Compound; Symmetry; Case; experiment; Theory; Remark; Average electron effective mass [mₑ]
ScGaAl2N4; P3m1; -; -; LDA; -; 0.84
monoclinic MoWO6; P21; uniaxial strain ∥ [010]: -2.25%, transverse dimensions constant; -; PBE; -; 0.61
orthorhombic AlB3N4; Imm2; at 1 gigapascals; -; PBE+D3(BJ); -; 0.60
tetragonal Mg4CBr4; I4/mmm; at 1.5 gigapascals; -; r2SCAN; -; 0.18
Al4PAs3; Pmm2; -; -; LDA; -; 0.30
orthorhombic HfSiO4; Cmmm; at 6 gigapascals; -; GLLB-SC; -; 0.62
cubic perovskite TiMgO3; -; -; -; PBE+U; -; 0.31
tetragonal Zn2CdMgO4; P4mm; -; -; PBE; -; 0.21
orthorhombic Mo3WO8; Pmm2; -; -; r2SCAN+rVV10; -; 0.63
orthorhombic TiBaO3; -; biaxial ε_∥ = -0.75%, (010) plane; unstrained TiBaO3 (phase not stated): electron mass = 10 m_e (smallest effective mass, slightly oxygen-deficient); LDA; -; 0.65
trigonal GeSi3O8; P3; -; -; LDA; -; 1.34
hexagonal GeSiO4; P-6m2; at 8 gigapascals; -; PBE; -; 0.55
ScAgO2; R3m; -; -; PBEsol; -; 0.46
ScInN2; Pmn21; +0.8% uniaxial strain along [001]; -; r2SCAN+D3(BJ); -; 0.35
tetragonal rutile SnO2; -; at 4.5 gigapascals; SnO2 (rutile, P42/mnm) at ambient pressure: electron mass = 0.24 m_e; RPBE+U; -; 0.17
Hf3SiO8; Immm; -2.25% biaxial strain in the (100) plane; -; LAK; -; 1.01
tetragonal In2BAlN4; I-42m; -; -; PBE; -; 0.14
Bi3SbTe6; -; sheet, +3% biaxial strain in its plane; -; PBEsol; -; 0.08
trigonal Al2LuYO6; P-3m1; -; -; mBJ; -; 0.46
orthorhombic Cu2CsI3; Cmcm; biaxial ε_∥ = +1.5%, (010) plane; -; r2SCAN; -; 0.28
tetragonal Ti3SrBa2O9; P4/mmm; uniaxial [100] strain of -1.5%; -; r2SCAN; -; 0.64
orthorhombic Mo3WTe8; Imm2; (010) plane strained biaxially by +2%, remaining dimensions unchanged; -; r2SCAN+rVV10; -; 0.78
tetragonal TaScBa2O6; P4/mmm; -; -; PBEsol; doubtful; 0.43
monoclinic Zn2SO; Cm; shear strain of +4.5% between the [001] and [100] directions; -; PBE; -; 0.17